Task: estimate the r2SCAN result for θ-Fe₃C.
Answer: largest atomic magnetic moment 2.45 μ_B, spontaneous magnetization 2.11 T, Fermi-level spin polarization magnitude 42 % and ferromagnetic stabilization energy relative to the lowest competing magnetic order 130 meV per magnetic atom
As measured, Fe3C (Pnma) has a saturation magnetisation of 1.5 T.